Calculated properties

r2SCAN run on La2Rh2Pd (P4/mbm), (100) surface, 7.4 Å film finished: work function = 2.68 eV
r²SCAN+SOC run on Mg3Y3IrPt2 (P31m, trigonal), point defect V_Pt^{×}, pure-element reservoirs, 27-atom supercell (remark: doubtful: it includes the strain energy of another functional's geometry) finished: formation energy = 3.02 eV